{"formula": "O interstitial near the amorphous Al₂O₃/amorphous InGaZn₄O₇ interface", "case": "1.4 Å into the amorphous Al2O3 from interface 2, bonded to 2 Al + 1 In at charge +1, bonded to 2 Al + 1 In at charge -2", "xc": "TASK", "remark": "one site in one model; the glass itself may hold the carrier; the defect moves or rebonds away from this site; its depth differs with its charge; the same calculation in HSE06 missed its lab check", "transition level above valence band of amorphous InGaZn4O7 (0/-2) [eV]": 0.48}
{"formula": "an O vacancy near the interface of amorphous HfO2 on amorphous InGaZn4O7", "case": "0.2 Å into the amorphous HfO2 from interface 1, at a site bonded to 2 Hf + 1 Zn", "xc": "HSE06", "remark": "one site in one model; one charge is only metastable; the defect moves or rebonds away from this site; includes a wider rearrangement of the stack; not converged with the cell's size; a lower structure may be missing; this method missed its lab check", "transition level above valence band of amorphous InGaZn4O7 (+2/+1) [eV]": 5.34, "transition level below conduction band of amorphous InGaZn4O7 (+2/+1) [eV]": -2.86, "transition level above valence band of amorphous HfO2 (+2/+1) [eV]": 5.05, "transition level below conduction band of amorphous HfO2 (+2/+1) [eV]": 0.51}